DFT results

Task: estimate the PBEsol result for BaMg₂As₂ in I4/mmm, no. 139.
Answer: mean atomic volume 25.1 Å³/atom

Q: What does LDA give for ZnSc4As4S in R3m?
A: The mean atomic volume is 25.2 Å³/atom.

Task: estimate the MS-PBEl result for CsRbHCl in R3m (+1.6% biaxial strain in the (0001) plane).
Answer: mean atomic volume 38.9 Å³/atom

Q: What does PBEsol give for HfNbN₂ in Pmma, no. 51?
A: The mean atomic volume is 10.9 Å³/atom.